First-principles data

According to MS-PBEl, a neutral interstitial N atom (N_i) in Cu4Ca3 (R-3) (calculated in a cell of 28 atoms) has a density of states within about 0.4 eV of the Fermi energy of 0.429 states/eV per atom.
According to GGA-PBEsol, lead(IV) oxide(010) (Pnnm) (12.5 Å slab) has a surface energy γ of 0.8 J/m².